Computed values

Task: estimate the ωB97X-D3(BJ) result for TaBr5 + BCl3 → TaBr4Cl + BBrCl2 (gas-phase ligand exchange).
Answer: Ta-Cl distance (new bond in the first product) 2.31 Å, Ta-Cl Mayer bond order (new bond in the first product) 1.17, Hirshfeld charge on the Ta in the first product 0.50 e, B-Br distance (new bond in the second product) 1.90 Å, B-Br Mayer bond order (new bond in the second product) 1.34 and Hirshfeld charge on the B in the second product 0.14 e

Q: What does ωB97X-D3(BJ) give for the gas-phase protolysis TaClI4 + HCl → TaCl2I3 + HI?
A: The Ta-Cl distance (new bond in the first product) is 2.31 Å, the Ta-Cl Mayer bond order (new bond in the first product) is 1.17, the Hirshfeld charge on the Ta in the first product is 0.42 e, the H-I distance (new bond in the second product) is 1.61 Å and the H-I Mayer bond order (new bond in the second product) is 0.99.

Task: estimate the ωB97X-D3(BJ) result for the gas-phase reaction TaBr2Cl3 + HCl → TaBrCl4 + HBr.
Answer: Ta-Cl distance (new bond in the first product) 2.27 Å, Ta-Cl Mayer bond order (new bond in the first product) 1.23, Hirshfeld charge on the Ta in the first product 0.58 e, H-Br distance (new bond in the second product) 1.42 Å and H-Br Mayer bond order (new bond in the second product) 0.99